formula, space group, method, cell volume per atom [A^3/atom]
Sr4Sn3O10, I4/mmm, r2SCAN, 14.0